Crystal & Symmetry & System & Functional & Remark & Result \\
\hline
Cs2PbF6 & P-3m1 & - & PET-MAD-S 1.6+D3(BJ) (machine-learned potential) & - & formation energy per atom -2.71 eV per atom \\
Nb2PtAl3 & #166 & - & revTPSS & - & density of electronic states g(E) within roughly 0.4 eV on either side of the Fermi level 0.515 states/eV per atom \\
La4MoSeS2Te8 & #8 & - & rev-vdW-DF2 & - & formation energy per atom -0.95 eV per atom \\
CuBSSe & #9 & - & DFT-PBEsol & - & formation energy per atom -0.27 eV per atom \\
BN & P-6m2 & Au substituting for B (site 1 of 2), 12.5% Au & DSH & doubtful & total magnetization of the cell 0.222 Bohr magnetons; largest atomic spin magnetic moment 0.044 Bohr magnetons \\
LaYRh2Ge4 & C2/m & Sn substituting for Ge (site 2 of 3), 1 in 16 & hybrid DFT (HSE06) & - & ΔE_sub 0.45 eV \\
Mo2SSe2Te & #8 & - & PET-OMat-S+D3(BJ) (machine-learned potential) & - & formation energy per atom -0.66 eV per atom \\
LiLa2FeO6 & #148 & bismuth replacing lithium (Bi_Li), 1 in every 4 substituted & PBEsol+SOC & not the ground state & total magnetization of the cell 13.95 Bohr magnetons; largest atomic spin magnetic moment 3.061 Bohr magnetons; largest magnitude of the atomic orbital moment μL 0.218 Bohr magnetons \\
In4Ag7AuBi2Sb2 & #8 & - & optB88-vdW & - & density of electronic states g(E) within roughly 0.4 eV on either side of the Fermi level 0.383 states/eV per atom \\
SnGe2SiSe8 & #81 & tellurium replacing selenium (Te_Se) (next to 1 Ge and 1 Si), 1 in every 16 substituted & B3PW91 & - & calculated width of the largest electronic gap close to EF 2.769 eV; calculated energy separation between the highest filled and lowest empty states 2.769 eV \\
Mg2Nb2O7 (010) surface & #12 & film 13.1 angstroms in thickness & r²SCAN+rVV10 & - & E_vac − E_CBM 3.29 eV \\
ZrTi2V2N5 (110) surface & #139 & film 4.2 angstroms in thickness & r²SCAN+rVV10 & - & E_vac − EF 2.79 eV \\